First-principles data

NaIn2GaI4 [P2/m] was studied in mBJ (remark: doubtful), where its hole conductivity effective mass (directional harmonic mean) equals 0.282 m_0.

KCa2InCl6 [R3] was studied in HSE06 hybrid DFT, where its calculated minimum direct band gap equals 4.709 eV.